Compound; Space group; Case; Theory; Result
Zr5AgIn3; P63/mcm; r2SCAN structure; r²SCAN; "specific Sharvin conductance, (0001) plane 0.605 ×10¹⁵ S/m²; specific Sharvin conductance, (10-10) plane 0.288 ×10¹⁵ S/m²; specific Sharvin conductance, (11-20) plane 0.286 ×10¹⁵ S/m²; specific Sharvin conductance, (10-11) plane 0.516 ×10¹⁵ S/m²"
Nb4V2Si5; Ibam; r2SCAN structure, axes c < a < b; HSE06; "specific Sharvin conductance, (001) plane 0.419 ×10¹⁵ S/m²; specific Sharvin conductance, (100) plane 0.379 ×10¹⁵ S/m²; specific Sharvin conductance, (010) plane 0.263 ×10¹⁵ S/m²; specific Sharvin conductance, (110) plane 0.366 ×10¹⁵ S/m²; specific Sharvin conductance, (101) plane 0.431 ×10¹⁵ S/m²; specific Sharvin conductance, (011) plane 0.415 ×10¹⁵ S/m²"
LuRhIn; Pnma; r2SCAN structure, axes b < a < c; HSE06; specific Sharvin conductance, (111) plane 0.504 ×10¹⁵ S/m²
C15 HfNi2; Fd-3m; r2SCAN structure; r²SCAN; "specific Sharvin conductance, (001) plane 0.458 ×10¹⁵ S/m²; specific Sharvin conductance, (110) plane 0.480 ×10¹⁵ S/m²; specific Sharvin conductance, (111) plane 0.498 ×10¹⁵ S/m²"